Compound & Symmetry & System & Method & Remark & Result \\
\hline
IrSbP & #14 & - & TM & - & theoretical VBM–CBM gap 0.97 eV \\
HfTi$_3$C$_2$N$_2$ & #123 & neutral antisite carbon on the nitrogen sublattice (next to 6 Ti), 32-atom cell & r²SCAN & - & average displacement of first-nearest-neighbor atoms away from the defect site -0.018 Å; maximum atomic displacement in the host lattice 0.037 Å \\
Sc2Nb2BiAs & Cmcm & - & r²SCAN & - & average distance d$_{avg}$ from As to the 9 nearest atoms 2.874 Å \\
Rh$_4$Pt (100) & #87 & 9.0 Å film & r²SCAN & - & mean nearest-neighbor separation 2.619 Å; vertical distance between the film's topmost and bottommost nuclei 8.105 Å; shortest interatomic distance 2.559 Å \\
ScNi3Ga2 & P63/mmc & (10-10) surface, 10.5 Å film & SCAN+rVV10 & - & near-Fermi-level density of states (DOS, window half-width ≈ 0.2 eV) 0.599 states/eV per atom \\
Ga5PSb4 & Imm2 & - & PBEsol & without LO-TO splitting & top zone-centre optical mode 339 cm-1 \\
TlHBr$_2$ & - & thin (100)-oriented layer, about 7 Å thick (on the ordered crystal's own axes), with Cl for the outermost Br & r²SCAN & - & conduction band minimum below the vacuum level 3.10 eV \\
PtAg$_3$Zn$_4$ (110) & #123 & 8.2 Å film & r²SCAN & - & workfunction 4.55 eV \\
CsKOs$_2$F$_{12}$ & #166 & - & HSE06 & - & net magnetic moment μ 0.38 μ_B/atom \\
AlGaN$_2$ (11$\bar{2}$0) & #156 & 7.9 Å film & WC & - & conduction band minimum below the vacuum level 3.47 eV \\
HgZn$_2$S$_3$ (11$\bar{2}$0) & #156 & 3.9 Å film & LDA & - & E$_{vac}$ − E$_{VBM}$ 5.99 eV \\
Fr$_2$ScAgCl$_6$ (110) & #225 & 14.7 Å film & r²SCAN+SOC & doubtful: it includes the strain energy of another functional's geometry & E$_{surf}$ 0.23 J m-2 \\